Computed values

amorphous InGaZnO4 of low density (4.75 g/cm³), O atom (neighbours Ga at 1.80 Å (which has 4 O), In at 2.11 Å (5 O), In at 2.13 Å (5 O)), defect-free, quenched sample 1, 1 eV broadening, energy scale calibrated to ZnO's measured peak | LAK with a full core hole on r²SCAN geometries (remark: such values missed their lab check; a learned potential made the glass) | O K-edge onset energy (σ = 0.25 Mb) 531.71 eV | center of gravity of the O K-edge absorption from 528 to 548 eV 538.40 eV | energy of the 1st of 2 peaks in the oxygen K-edge X-ray absorption spectrum 533.3 eV | O K-edge photoabsorption peak location (no. 2 of 2) 537.5 eV